Simulation summary

Formula  Case  Method  EA [eV]
rucklidgeite (Bi2PbTe4)  2D sheet, layer count 2  optB88-vdW  4.66